Computed values

[DFT-HSE06] interstitial H near the interface of pseudomorphic Si on Si0.75Ge0.25(001), Si₀.₇₅Ge₀.₂₅, 4.1 Å from interface 1, bonding to Si: 2 at charge +1, 1 at charge -1 (remark: one site in one model; this method missed its lab check): effective correlation energy U (charge 0) = -0.38 eV